We ran r2SCAN meta-GGA on In2Sn2Sr3 (space group C2/m, no. 12) and found that its electrons per atom (filled shells, Sn 5p) is 3.5 and its band centre from the Fermi level (filled shells, Sn 5p) is -1.76 eV.

We ran r2SCAN meta-GGA on In8Pd4Y (space group I4/mmm, no. 139) and found that its electrons per atom (filled shells, Y 4d) is 2.1, its band centre from the Fermi level (filled shells, Y 4d) is -2.09 eV, its electrons per atom (filled shells, Pd 4d) is 9.3, its band centre from the Fermi level (filled shells, Pd 4d) is -3.35 eV, its electrons per atom (filled shells, In 5s) is 1.0 and its band centre from the Fermi level (filled shells, In 5s) is -6.21 eV.

We ran r2SCAN+rVV10 on C6H6Cl3N3O2 (space group P21/c) and found that its electrons per atom (filled shells, N 2p) is 3.9, its band centre from the valence band top (filled shells, N 2p) is -5.05 eV, its electrons per atom (filled shells, Cl 3p) is 5.0 and its band centre from the valence band top (filled shells, Cl 3p) is -2.73 eV.

We ran r2SCAN+rVV10 on UHf3Se8 (space group C2/m) and found that its electrons per atom (filled shells, U 6d) is 2.5, its electrons per atom (filled shells, U 5f) is 2.9, its band centre from the Fermi level (filled shells, U 5f) is -1.07 eV, its electrons per atom (filled shells, Hf 5d) is 2.6, its electrons per atom (filled shells, Se 4p) is 4.4 and its band centre from the Fermi level (filled shells, Se 4p) is -3.13 eV.

When Al2La2Se (space group R-3m, no. 166) is calculated with r2SCAN+rVV10, the electrons per atom (filled shells, Se 4p) is 4.4 and the band centre from the Fermi level (filled shells, Se 4p) is -3.95 eV.

We ran r2SCAN+U on F4MnV (space group Cmmm, no. 65) and found that its electrons per atom (filled shells, Mn 3d) is 5.1, its band centre from the valence band top (filled shells, Mn 3d) is -3.82 eV, its electrons per atom (filled shells, V 3d) is 3.4, its band centre from the valence band top (filled shells, V 3d) is -0.85 eV, its electrons per atom (filled shells, F 2p) is 5.7 and its band centre from the valence band top (filled shells, F 2p) is -6.63 eV.

When La2Ni2Sr (space group P4/mbm, no. 127) is calculated with r2SCAN meta-GGA, the electrons per atom (filled shells, La 5d) is 2.5, the band centre from the Fermi level (filled shells, La 5d) is -1.67 eV, the electrons per atom (filled shells, La 4f) is 0.2, the band centre from the Fermi level (filled shells, La 4f) is -1.40 eV, the electrons per atom (filled shells, Ni 3d) is 8.9 and the band centre from the Fermi level (filled shells, Ni 3d) is -1.62 eV.

When Cl6PuRb3 (space group P21/c, no. 14) is calculated with r2SCAN+U, the electrons per atom (filled shells, Rb 4p) is 6.0, the band centre from the valence band top (filled shells, Rb 4p) is -10.19 eV, the electrons per atom (filled shells, Pu 6d) is 1.8, the electrons per atom (filled shells, Pu 5f) is 5.2, the band centre from the valence band top (filled shells, Pu 5f) is -0.54 eV and the electrons per atom (filled shells, Cl 3p) is 5.6.

We ran r2SCAN+U on Mn3O6Pa (space group P1, no. 1) and found that its electrons per atom (filled shells, O 2p) is 4.9 and its band centre from the valence band top (filled shells, O 2p) is -3.50 eV.

When Y5Mg4Zn (space group P4/mmm) is calculated with r2SCAN meta-GGA, the electrons per atom (filled shells, Y 4d) is 2.5, the band centre from the Fermi level (filled shells, Y 4d) is -1.18 eV, the electrons per atom (filled shells, Zn 3d) is 9.9 and the band centre from the Fermi level (filled shells, Zn 3d) is -7.07 eV.

When Au4Hf2Pd3 (space group C2/m, no. 12) is calculated with r2SCAN meta-GGA, the electrons per atom (filled shells, Hf 5d) is 2.9, the band centre from the Fermi level (filled shells, Hf 5d) is -3.23 eV, the electrons per atom (filled shells, Pd 4d) is 9.3, the band centre from the Fermi level (filled shells, Pd 4d) is -3.11 eV, the electrons per atom (filled shells, Au 5d) is 9.6 and the band centre from the Fermi level (filled shells, Au 5d) is -5.05 eV.

We ran r2SCAN meta-GGA on AgP2Pd5 (space group Immm, no. 71) and found that its electrons per atom (filled shells, Pd 4d) is 9.1, its band centre from the Fermi level (filled shells, Pd 4d) is -3.47 eV, its electrons per atom (filled shells, Ag 4d) is 9.9, its band centre from the Fermi level (filled shells, Ag 4d) is -4.20 eV, its electrons per atom (filled shells, P 3p) is 3.5 and its band centre from the Fermi level (filled shells, P 3p) is -5.33 eV.

We ran r2SCAN meta-GGA on Ag3Ga8Y3 (space group Immm, no. 71) and found that its electrons per atom (filled shells, Y 4d) is 2.2, its band centre from the Fermi level (filled shells, Y 4d) is -2.79 eV, its electrons per atom (filled shells, Ag 4d) is 9.7, its band centre from the Fermi level (filled shells, Ag 4d) is -5.64 eV, its electrons per atom (filled shells, Ga 4s) is 1.0 and its band centre from the Fermi level (filled shells, Ga 4s) is -7.30 eV.

We ran r2SCAN meta-GGA on O12SrTi4Zn3 (space group Im-3, no. 204) and found that its electrons per atom (filled shells, Zn 3d) is 9.9, its band centre from the valence band top (filled shells, Zn 3d) is -4.85 eV, its electrons per atom (filled shells, Ti 3d) is 2.0, its band centre from the valence band top (filled shells, Ti 3d) is -3.44 eV, its electrons per atom (filled shells, O 2p) is 5.0 and its band centre from the valence band top (filled shells, O 2p) is -2.65 eV.

When H12K2N6Sn (space group R-3, no. 148) is calculated with r2SCAN meta-GGA, the electrons per atom (filled shells, N 2p) is 4.4, the band centre from the valence band top (filled shells, N 2p) is -3.04 eV, the electrons per atom (filled shells, H 1s) is 0.4 and the band centre from the valence band top (filled shells, H 1s) is -5.73 eV.

We ran r2SCAN meta-GGA on In3Pt4SbSr2 (space group P-4m2, no. 115) and found that its electrons per atom (filled shells, Sb 5s) is 1.6, its band centre from the Fermi level (filled shells, Sb 5s) is -9.99 eV, its electrons per atom (filled shells, Sb 5p) is 3.5 and its band centre from the Fermi level (filled shells, Sb 5p) is -3.74 eV.

We ran r2SCAN+rVV10 on C12H28O4P2S4 (space group P-1, no. 2) and found that its electrons per atom (filled shells, O 2p) is 4.6, its band centre from the valence band top (filled shells, O 2p) is -4.65 eV, its electrons per atom (filled shells, S 3p) is 4.4 and its band centre from the valence band top (filled shells, S 3p) is -1.98 eV.

When NiO6RuTe (space group P-31c, no. 163) is calculated with r2SCAN+U, the electrons per atom (filled shells, Ni 3d) is 8.2, the band centre from the Fermi level (filled shells, Ni 3d) is -4.24 eV, the electrons per atom (filled shells, Ru 4d) is 5.8, the band centre from the Fermi level (filled shells, Ru 4d) is -3.94 eV, the electrons per atom (filled shells, Te 5s) is 0.8 and the band centre from the Fermi level (filled shells, Te 5s) is -10.66 eV.

We ran r2SCAN+rVV10 on CH10AlFN2O6P2 (space group Cmcm, no. 63) and found that its electrons per atom (filled shells, F 2p) is 5.7 and its band centre from the valence band top (filled shells, F 2p) is -3.49 eV.

We ran r2SCAN meta-GGA on BCaO4Sc (space group Pnma, no. 62) and found that its electrons per atom (filled shells, Sc 3d) is 1.2, its band centre from the valence band top (filled shells, Sc 3d) is -2.44 eV, its electrons per atom (filled shells, B 2p) is 1.0, its band centre from the valence band top (filled shells, B 2p) is -4.31 eV, its electrons per atom (filled shells, O 2p) is 5.1 and its band centre from the valence band top (filled shells, O 2p) is -2.36 eV.

We ran r2SCAN+rVV10 on CeKSe2 (space group R-3m, no. 166) and found that its electrons per atom (filled shells, K 3p) is 6.0, its band centre from the valence band top (filled shells, K 3p) is -14.33 eV, its electrons per atom (filled shells, Ce 5d) is 1.7, its electrons per atom (filled shells, Ce 4f) is 1.2, its band centre from the valence band top (filled shells, Ce 4f) is -0.26 eV and its electrons per atom (filled shells, Se 4p) is 4.8.

We ran r2SCAN+U on BaCs4O12Pu3 (space group R-3, no. 148) and found that its electrons per atom (filled shells, Pu 5f) is 4.8, its band centre from the valence band top (filled shells, Pu 5f) is -2.03 eV, its electrons per atom (filled shells, O 2p) is 4.6 and its band centre from the valence band top (filled shells, O 2p) is -2.44 eV.

When In3CrCl6 (space group R-3c) is calculated with r2SCAN+U+rVV10, the electrons per atom (filled shells, In 5s) is 1.9, the band centre from the valence band top (filled shells, In 5s) is -2.09 eV, the electrons per atom (filled shells, In 5p) is 0.8, the electrons per atom (filled shells, Cr 3d) is 4.5, the band centre from the valence band top (filled shells, Cr 3d) is -3.12 eV and the electrons per atom (filled shells, Cl 3p) is 5.4.

We ran r2SCAN meta-GGA on CaCuSn (space group Imm2, no. 44) and found that its electrons per atom (filled shells, Cu 3d) is 9.8, its band centre from the Fermi level (filled shells, Cu 3d) is -2.97 eV, its electrons per atom (filled shells, Sn 5s) is 1.6, its band centre from the Fermi level (filled shells, Sn 5s) is -7.47 eV, its electrons per atom (filled shells, Sn 5p) is 3.8 and its band centre from the Fermi level (filled shells, Sn 5p) is -2.27 eV.